Within r2SCAN (on a learned potential's structures, which DFT didn't relax again where its forces were small, with any size correction from that potential's own relaxations), InSiO3 (space group P-31m, no. 162) is found to have a lowest energy barrier for long-range migration of interstitial Cu of 0.257 eV.
Y2ZrO5 (space group Cmcm, no. 63) (ion: Cu, by: interstitial, directions: 1) was studied in r2SCAN (on a learned potential's structures, which DFT didn't relax again where its forces were small, with any size correction from that potential's own relaxations), where its lowest energy barrier for long-range migration of interstitial Cu equals 1.458 eV.
Bi3ScO6 (space group R-3, no. 148) was studied in r2SCAN (on a learned potential's structures, which DFT didn't relax again where its forces were small, with any size correction from that potential's own relaxations), where its lowest energy barrier for long-range migration of interstitial Cu equals 0.687 eV.
rock salt manganese(II) oxide (space group Fm-3m, no. 225) was studied in r2SCAN+U (on a learned potential's structures, which DFT didn't relax again where its forces were small, with any size correction from that potential's own relaxations) (remark: here with no correction for the supercell's size), where its lowest energy barrier for long-range migration of interstitial Cu equals 0.21 eV.
barium cerate (BaCeO3) (space group Pnma, no. 62) (ion: Cu, by: interstitial, directions: 1) was studied in r2SCAN (on a learned potential's structures, which DFT didn't relax again where its forces were small, with any size correction from that potential's own relaxations), where its lowest energy barrier for long-range migration of interstitial Cu equals 0.898 eV.
Within r2SCAN (on a learned potential's structures, which DFT didn't relax again where its forces were small, with any size correction from that potential's own relaxations), AgB3O5 (space group Pna2_1, no. 33) is found to have a lowest energy barrier for long-range migration of interstitial Cu of 0.713 eV.
Within r2SCAN+U (on a learned potential's structures, which DFT didn't relax again where its forces were small, with any size correction from that potential's own relaxations), olivine MnFeSiO4 is found to have a lowest energy barrier for long-range migration of interstitial Cu of 1.276 eV.
CdSiN2 (space group Pna2_1, no. 33) was studied in r2SCAN (on a learned potential's structures, which DFT didn't relax again where its forces were small, with any size correction from that potential's own relaxations), where its lowest energy barrier for long-range migration of interstitial Cu equals 0.807 eV.
Within r2SCAN+U (on a learned potential's structures, which DFT didn't relax again where its forces were small, with any size correction from that potential's own relaxations), MgVO3 (space group Cmcm) is found to have a lowest energy barrier for long-range migration of interstitial Cu of 0.225 eV.
Zn2Mo3O8 (space group P6_3mc, no. 186) was studied in r2SCAN+U (on a learned potential's structures, which DFT didn't relax again where its forces were small, with any size correction from that potential's own relaxations), where its lowest energy barrier for long-range migration of interstitial Cu equals 0.983 eV.
Within r2SCAN (on a learned potential's structures, which DFT didn't relax again where its forces were small, with any size correction from that potential's own relaxations), Mn2SiO4 (space group Pnma) (ion: Cu, by: interstitial, directions: 1) is found to have a lowest energy barrier for long-range migration of interstitial Cu of 1.096 eV.
Within r2SCAN (on a learned potential's structures, which DFT didn't relax again where its forces were small, with any size correction from that potential's own relaxations), InV3O9 (space group C2/c, no. 15) (ion: Cu, by: interstitial, directions: 1) is found to have a lowest energy barrier for long-range migration of interstitial Cu of 0.425 eV.
Ba2TbNbO6 (space group I4/m) was studied in r2SCAN (on a learned potential's structures, which DFT didn't relax again where its forces were small, with any size correction from that potential's own relaxations), where its lowest energy barrier for long-range migration of interstitial Cu equals 1.202 eV.
Within r2SCAN (on a learned potential's structures, which DFT didn't relax again where its forces were small, with any size correction from that potential's own relaxations), ilmenite magnesium metastannate is found to have a lowest energy barrier for long-range migration of interstitial Cu of 1.127 eV.
Ba2YBiO6 (space group R-3, no. 148) was studied in r2SCAN (on a learned potential's structures, which DFT didn't relax again where its forces were small, with any size correction from that potential's own relaxations), where its lowest energy barrier for long-range migration of interstitial Cu equals 1.21 eV.
Within r2SCAN+U (on a learned potential's structures, which DFT didn't relax again where its forces were small, with any size correction from that potential's own relaxations), minrecordite CaZn(CO3)2 is found to have a lowest energy barrier for long-range migration of interstitial Cu of 0.79 eV.